Computed values

Within r2SCAN meta-GGA, the (100) surface plane of YSbF₈ (#11) (outermost layer F, subsurface half a plane of F and Sb, from the bulk band edges) is found to have an E_vac − E_VBM of 10.1 eV.

Within r2SCAN meta-GGA, the (0001) surface plane of 4H-barium rhodate (outermost layer BaO₃, subsurface Rh) is found to have a vacuum work function of 4.2 eV.

The Nb(Hf) defect in cotunnite hafnia was studied in r2SCAN with HSE06 band edges (remark: further charges may be stable), where its 300 K emission peak width (FWHM) for capture of a VBM hole by the 0 charge state equals 0.62 eV.

Within r2SCAN+rVV10 with HSE06 band edges, the Mg(La) defect in LaBi₃Se₆ (#11) is found to have a charge-state transition level (+1/−1) referenced to the VBM of 0.32 eV and a charge-state transition level (+1/−1) under the CBM of 1.25 eV.

Within HSE06 hybrid DFT, the (0001) surface plane of barium aluminate (#182) (outermost layer BaO, subsurface Al, from the bulk band edges) is found to have an E_vac − E_VBM of 6.1 eV.

The (001) surface plane of PuWC₂ (#62) (outermost layer C, subsurface W) was studied in r2SCAN meta-GGA, where its on-site magnetic moment μ of the outermost Pu atoms equals 4.45 Bohr magnetons.

Within DD-RSH-CAM, the Hᵢ defect in calcite-type indium borate (#167) is found to have a charge-state transition level (+1/−1) referenced to the VBM of 5.43 eV and a charge-state transition level (+1/−1) under the CBM of 0.96 eV.

Within r2SCAN meta-GGA, the (0001) surface plane of mercury (#191) (outermost layer half a plane of Hg, subsurface 2 Hg) is found to have a surface energy per unit area of 0.2 J m⁻².

Within r2SCAN with HSE06 band edges, the P(Si) defect in spodumene (LiAlSi₂O₆) (growth conditions giving the lowest defect formation energy) is found to have a formation energy in the +1 charge state with the Fermi level at the valence band maximum of -3.34 eV, a formation energy in the 0 charge state with the Fermi level at the valence band maximum of 3.04 eV and a formation energy in the -1 charge state with the Fermi level at the valence band maximum of 8.12 eV.

Within HSE06 hybrid DFT, Hf migration by the interstitial mechanism in ZnS (zinc-blende, charge +4) (remark: In r2SCAN a form with the displaced host atom further from the guest, or the host further rearranged, lies up to 0.3 eV below the lowest compact form; this method missed its lab check) is found to have a migration energy barrier for 3D percolation of 0.87 eV.

Within HSE06 hybrid DFT, W vacancy in Ca3WO6 (R-3) (site 3a at 0 0 0) (remark: further charges may be stable) is found to have a charge-state transition level (+3/+2) referenced to the VBM of 0.55 eV, a charge-state transition level (+3/+2) under the CBM of 4.32 eV, a charge-state transition level (+2/0) referenced to the VBM of 1.90 eV, a charge-state transition level (+2/0) under the CBM of 2.97 eV, a charge-state transition level (0/−2) referenced to the VBM of 2.58 eV and a charge-state transition level (0/−2) under the CBM of 2.29 eV.

The (010) surface plane of nickel molybdate (#63) (outermost layer 2 O, subsurface Mo, from the bulk band edges) was studied in HSE06 hybrid DFT, where its conduction band minimum below the vacuum level equals 5.3 eV.